compound & space group & system & functional & remark & electronic DOS in a window of about ±0.4 eV centered on the Fermi energy [states/eV per atom] \\
\hline
titanium nickel boride Ti$_2$NiB$_2$ & P4/mbm, tetragonal & - & HSE12s & - & 0.338 \\
Nb$_2$MoCu intermetallic & P4/mmm, tetragonal & Cu$_{\mathrm{Nb}}^{0}$ defect, 32-atom supercell & r²SCAN & - & 0.735 \\
ordered Sn$_{0.25}$Ge$_{0.6875}$Si$_{0.0625}$ & P3m1, trigonal & Vac$_{\mathrm{Ge}}^{0}$ defect (site 6 of 11), 48-atom supercell & r²SCAN & - & 0.157 \\
ZrTe2 & C2/m & - & r2SCAN+SOC & - & 0.261 \\
yttrium copper phosphide YCuP & I4$_1$md, tetragonal & - & GGA-PBEsol & - & 0.417 \\
Pd$_8$In$_2$Bi intermetallic & Cmmm, orthorhombic & Cd$_{\mathrm{In}}$ defect, on 1 of 6 sublattice sites & HISS & - & 0.210 \\
hafnium zirconium titanium nitride HfZr$_2$TiN$_4$ & P-6m2, hexagonal & Cr$_{\mathrm{Ti}}$ defect, on 1 of 4 sublattice sites & r2SCAN+rVV10 & doubtful: the cells may be in different spin or electronic states, so their differences needn't come from the stated change & 0.259 \\
potassium niobium tin oxide K$_2$NbSnO$_6$ & Fm-3m, cubic & As$_{\mathrm{Sn}}$ defect, on 1 of 4 sublattice sites & r2SCAN+SOC & - & 0.408 \\